Calculated properties

r²SCAN gives BaSr₃Cd₄Bi₄S₂ (Amm2) (1.5 GPa) a lattice parameter a of 7.136 Å, a b-axis lattice constant of 7.139 Å, a c of 17.09 Å, a ρ_calc of 6.674 g/cm3, a mean nearest-neighbour distance of 2.859 Å and a min. Sr–1NN distance of 2.823 Å.

PET-OMat-S (machine-learned potential) gives La₃Cu (Pnma) a G_VRH of 10.45 GPa, a Young's modulus (Voigt–Reuss–Hill average) of 27.99 GPa, an energy relative to the Cmcm phase of 13.29 meV per atom, a νH of 0.339, a longitudinal sound speed in the polycrystalline material of 2.591 km/s and a shear sound speed (polycrystalline) of 1.278 km/s.

GGA-PBEsol gives Sc2HfZrRh12 (I4/mmm) a density of states within about 0.4 eV of the Fermi energy of 0.949 states/eV per atom.

GGA-PBEsol gives PbNbS₃ (Pm3̄m) a νH of 0.387, a longitudinal sound speed in the polycrystalline material of 4.626 km/s, a shear sound speed (polycrystalline) of 1.983 km/s and a Debye temperature from elastic constants of 238.6 K.

B1WC gives Mg₃CrO₆ (R3) (cell parameters taken from Mg₃MoO₆) a theoretical E_gap of 2.20 eV.

LDA predicts that In₄Cd₃ (R3̄m) (remark: doubtful: it relaxed to a cell whose proportions differ from the given one's by over 8%) has a density of states within about 0.2 eV of the Fermi energy of 0.398 states/eV per atom.

SevenNet-0 (machine-learned potential) gives Sb₄Ta₂O₁₁ (P1̄) a formation energy per atom of -1.99 eV/atom.

PBEsol+D3(BJ) gives β-acetonitrile (C2H3N) (Cmc21) (at 2 GPa) an electron effective mass m* of 0.94 m0.

HSE12s predicts that La₂AuZnSi₂ (P6̄m2) has a theoretical E_gap of 0.00 eV.

SevenNet-0 (machine-learned potential) predicts that W2B3 (Imm2) has a G_VRH of 74.53 GPa, a Young's modulus (Voigt–Reuss–Hill average) of 205.1 GPa, a νH of 0.376, a longitudinal sound speed in the polycrystalline material of 5.297 km/s, a shear sound speed (polycrystalline) of 2.363 km/s and a Debye temperature from elastic constants of 369.0 K.

HISS predicts that Ta₃Co₄Ge₂Si₂ (Immm) has a density of states within about 0.4 eV of the Fermi energy of 0.264 states/eV per atom.

r²SCAN gives MgTi₂O₄ (Cmcm) (under biaxial strain of +3% in the (001) plane) a longest Mg bond length in the first coordination shell of 2.248 Å and a strain perpendicular to the (001) plane of -1.974 %.

PET-MAD-S 1.6 (machine-learned potential) gives HgCd₃S₄ (R3m) a volume per atom of 25.6 Å³ per atom.

GGA-PBEsol predicts that AgSbSe (Pnma) (ε = +1.6% along [001], all other strain components zero) has an E(ε) − E(0) of 1.356 meV per atom and a uniaxial tensile stress (negative in compression) of 0.974 GPa.

GGA-PBEsol gives Cu₂Al₂GeO₆ (C2/m) a ⟨d⟩ from the Cu site to its 4 NNs of 2.337 Å.

r²SCAN+D3(BJ) gives C₆H₁₂N₂Te₄ (P1̄) a harmonic mean of the directional hole effective masses of 0.872 m0 and a median photon energy of the optical transitions of 3.746 eV.

GGA-PBEsol gives PbCu₂GeO₄ (I222) a harmonic mean of the directional hole effective masses of 1.031 m0.

GGA-PBEsol predicts that LaAlTiO5 (C2/c) (-3% biaxial strain in the (001) plane) has a volume per atom of 11.9 Å³ per atom.

In experiments on unstrained Ag (Fm-3m), the band gap is 0 eV (a metal, no gap). HSE predicts that fcc Ag (under biaxial strain of +0.75% in the (110) plane) has a theoretical E_gap of 0.00 eV.

PET-OMat-S (machine-learned potential) predicts that SiPd₂ (I4/mmm) (+1.12% shear, axes [100] and [001]) has an E(ε) − E(0) of 0.313 meV per atom and a shear stress of 0.610 GPa.

r²SCAN gives Zn6STe5 (P3m1) a theoretical E_gap of 0.98 eV.

r²SCAN predicts that CaBiPO₆ (P312) has a single-crystal elastic constant C33 of 129.4 GPa, a single-crystal elastic constant C44 of 46.50 GPa, a νH of 0.290, a longitudinal sound speed in the polycrystalline material of 5.871 km/s, a shear sound speed (polycrystalline) of 3.194 km/s and a Debye temperature from elastic constants of 458.2 K.

MS1 gives UFe2P2 (P4/nmm) a net magnetic moment μ of 0.04 μB/atom.

r²SCAN gives Y2IrNi3 (R-3m) a volume per atom of 15.8 Å³ per atom.

HSE gives ZnAg2C2O6 (P-3) a theoretical E_gap of 3.44 eV.

rev-vdW-DF2 gives Sb6SeS5 (P1) (at 2 GPa) a density of states within about 0.4 eV of the Fermi energy of 0.212 states/eV per atom.

In the lab, unstrained FeCr2S4 (daubréelite, Fd-3m) shows a density of 3.81 g/cm³ (measured density, natural mineral). GGA-PBEsol predicts that FeCr₂S₄ (Fd3̄m) (under uniaxial strain of -0.5% in the [001] direction) has a ρ_calc of 4.200 g/cm3, a mean nearest-neighbour distance of 2.257 Å, a min. Cr–1NN distance of 2.354 Å, a longest Cr bond length in the first coordination shell of 2.358 Å and an average transverse strain of 0.152 %.

PET-MAD-S 1.6+D3(BJ) (machine-learned potential) gives C₁₁H₆ClO₃P (P1̄) (4.5 GPa) (remark: without LO-TO splitting) a highest phonon wavenumber at q = 0 (without LO–TO splitting) of 3294 1/cm.

PBEsol+DMFT gives K₃MnCl₅ (I4/mcm) a max. long-lived d moment (PM state) of 4.834 μB and a highest instantaneous on-site magnetic moment of the d electrons of 4.851 μB.

OFR2 predicts that Sc₅Cu₄Al (P4/mmm) has a density of states within about 0.2 eV of the Fermi energy of 0.686 states/eV per atom.

PET-OMat-S (machine-learned potential) predicts that Pb₂MnMoO₆ (I4/m) (remark: doubtful: it relaxed to a cell whose proportions differ from the given one's by over 8%; without LO-TO splitting) has a highest phonon wavenumber at q = 0 (without LO–TO splitting) of 700 1/cm.

B3LYP predicts that Ge₂Sb₄SeTe₇ (Pm) (+3.38% shear, axes [010] and [001]) (remark: doubtful) has a theoretical E_gap of 0.83 eV.